First-principles data

Formula  Space group  Case  Functional  Result
Sc6Al2O  Fm-3m  -  DFT (LDA)  density of states within about 0.4 eV of the Fermi level 0.962 states/eV per atom
GdIrIn  P31m  Mn substituting for Ir (next to 6 Gd and 3 In), 1 in 9  hybrid DFT (HSE06)  density of states within about 0.4 eV of the Fermi level 0.543 states/eV per atom; spin polarisation near the Fermi level 5.84 %; net spin moment of the cell 70.2 μB; largest spin moment on one atom 7.152 μB
Ta5WCN5  Pm  -  WC  density of states within about 0.4 eV of the Fermi level 0.163 states/eV per atom
CuAlGe  F-43m  neutral Al interstitial (Al_i), supercell of 24 atoms  HSE12s  density of states within about 0.4 eV of the Fermi level 0.242 states/eV per atom